{"compound": "NiPdZn2As2", "space_group": "P-4m2, No. 115", "system": "+1.5% strain along [100], no Poisson relaxation", "method": "HSE12s", "density of states N(E) averaged over approximately EF ± 0.2 eV [states/eV per atom]": 0.218, "strain energy per atom [meV/atom]": 1.684, "uniaxial stress σ (positive in tension) [GPa]": 2.299}
{"compound": "Ti5Rh3", "space_group": "Im-3m, No. 229", "method": "DFT-r2SCAN", "density of states N(E) averaged over approximately EF ± 0.2 eV [states/eV per atom]": 1.125}
{"compound": "TiTaGaC", "space_group": "P-3m1, No. 164", "system": "(0001) plane strained biaxially by -3%", "method": "r2SCAN+SOC", "density of states N(E) averaged over approximately EF ± 0.2 eV [states/eV per atom]": 0.246, "strain energy per atom [meV/atom]": 30.29, "⟨σ∥⟩ (tension positive) [GPa]": -12.53}
{"compound": "AuIn", "space_group": "P63/mmc, No. 194", "method": "DFT-PBEsol", "density of states N(E) averaged over approximately EF ± 0.2 eV [states/eV per atom]": 0.457, "average vF [10⁵ m/s]": 9.670, "Drude plasma energy ħω_p averaged over directions [eV]": 7.686, "ab-plane unscreened plasma frequency [eV]": 7.923, "free-carrier plasma energy in the c direction [eV]": 7.190, "direction-averaged resistivity scaling figure of merit (ρ0λ) [10⁻¹⁶ Ω m²]": 9.407}
{"compound": "Mg2AuCu", "space_group": "Fm-3m", "method": "r2SCAN-L", "density of states N(E) averaged over approximately EF ± 0.2 eV [states/eV per atom]": 0.284, "average vF [10⁵ m/s]": 11.94}
{"compound": "MgHg4O5", "space_group": "I4/m, No. 87", "method": "DFT-r2SCAN", "density of states N(E) averaged over approximately EF ± 0.2 eV [states/eV per atom]": 0.298}
{"compound": "SnCSi", "space_group": "P3m1, No. 156", "method": "DFT (LDA)", "density of states N(E) averaged over approximately EF ± 0.2 eV [states/eV per atom]": 0.352}
{"compound": "NiAlP", "space_group": "F-43m", "method": "DFT-PBEsol", "density of states N(E) averaged over approximately EF ± 0.2 eV [states/eV per atom]": 0.185, "average vF [10⁵ m/s]": 4.911, "Voigt–Reuss–Hill shear modulus [GPa]": 49.82, "Young's modulus (Voigt–Reuss–Hill average) [GPa]": 134.3, "elastic constant C11 [GPa]": 182.4, "elastic constant C12 [GPa]": 129.8}